{"compound": "MgRuGa2", "space_group": "P21/c", "system": "(010) surface, 7.4 Å film", "method": "BEEF-vdW", "work function [eV]": 4.56}
{"compound": "LiZrPtGa", "space_group": "F-43m", "system": "(110) surface, 4.4 Å film", "method": "r²SCAN", "work function [eV]": 3.16}
{"compound": "tetragonal Ti2FePt(110) surface", "space_group": "P4/mmm", "system": "film 8.1 angstroms in thickness", "method": "mBEEF", "work function [eV]": 4.38}
{"compound": "ZnAl3", "system": "(110)-oriented film, thickness ≈ 8 Å, indexed as {100} in the underlying cubic cell", "method": "HSE", "remark": "doubtful", "work function [eV]": 4.49}